Computed values

SiO$_{2}$(101) (α-cristobalite, 4.9 single silanols/nm²), band of the Si-O stretch of OH bonded to Si (mixed with the motion of the slab's own bonds; bend of OH bonded to Si; the higher in wavenumber of 2 such; 6 modes per cell) at the reacting site after the step Hf-O-H* + ZrCl4 → Hf-O-ZrCl3* + HCl (earlier: HfCl4 binds at O-H and loses Cl as HCl, then H2O replaces the grafted group's Cl with OH, releasing HCl (three times)), 1.6 nm² cell by r²SCAN+rVV10 (remark: such values missed their lab check in r2SCAN+rVV10; the product may have lower forms) → harmonic wavenumber (intensity-weighted mean) 971 cm-1, harmonic wavenumber with D in place of H 947 cm-1